DFT results

Q: What does Stillinger-Weber (force field) give for rhombohedral ordered Hg0.6Zn0.4S0.6Se0.4 in R3m, No. 160?
A: The B0 is 71 GPa.

Q: What does MACE-MPA-0 (machine-learned potential) give for NbZrVN3 in Fmm2?
A: The B0 is 275 GPa.